First-principles data

When Ca4Sn2SeO7 (Pm) is calculated with MACE-MPA-0 (machine-learned potential), the E_form is -2.36 eV/atom.
We ran GGA-PBEsol on WVGe2Si2 (C2/m) and found that its E_form is -0.29 eV/atom.
When GeSbSe3 (R3m) is calculated with DFT-LDA, the E_form is -0.21 eV/atom.
We ran PET-OMat-S (machine-learned potential) on GaAlNi (Amm2) and found that its E_form is -0.36 eV/atom.
We ran r2SCAN+D3(BJ) on AgMgCl3 (R-3) and found that its E_form is -1.58 eV/atom.
When Sc3Se2S2 (C2/m) is calculated with MACE-MPA-0 (machine-learned potential), the E_form is -1.84 eV/atom.
When AgScTe2 (R3m) is calculated with HSE, the E_form is -0.99 eV/atom.
We ran DFT-LDA on Sn2Se3 (R-3m) and found that its E_form is -0.36 eV/atom.